Calculated properties

Q: What does HSE06 give for indium sulfide (InS) [C2/m, No. 12]?
A: The calculated energy gap is 1.4 eV.
When InS (orthorhombic, Pnnm) is measured, the band gap is 2.07 eV (4.2 K).

Q: What does GGA-PBEsol give for brookite TiO2 [Pbca] (-1.2% biaxial strain in the (001) plane)?
A: The calculated energy gap is 2.3 eV.
As measured, unstrained TiO2 (brookite, Pbca) has a band gap of 3.14 eV.

Q: What does GGA-PBE give for barium strontium hafnium oxide (BaSrHf2O6) [P4/mmm, No. 123] (-1.2% uniaxial strain along [110])?
A: The calculated energy gap is 3.6 eV.

Task: estimate the HSE06@PBE result for wurtzite SZn [P63mc, No. 186] (-2.4% biaxial strain in the (0001) plane, other dimensions held).
Answer: calculated energy gap 3.6 eV
As measured, unstrained SZn (2H, P63mc) has a band gap of 3.91 eV (2 K, gap at Gamma).

Q: What does GGA-PBEsol give for copper zinc tin selenide (Cu2ZnSnSe4) [Fmm2, No. 42]?
A: The calculated energy gap is 0.0 eV.
As measured, Cu2ZnSnSe4 (kesterite, I-4) has a band gap of 1.0 eV (approximate value).

Task: estimate the HSE06@PBE result for indium gallium aluminum oxide (InGaAl2O6) [R3, No. 146] (+3% uniaxial strain along [11-20]).
Answer: calculated energy gap 4.3 eV

Task: estimate the HSE06@PBE result for hafnium tin oxide (HfSnO4) [P2/c, No. 13] (-3.6% biaxial strain in the (010) plane).
Answer: calculated energy gap 5.0 eV

Q: What does PBE0@PBE give for Mg2STe [P3m1, No. 156]?
A: The calculated energy gap is 3.0 eV.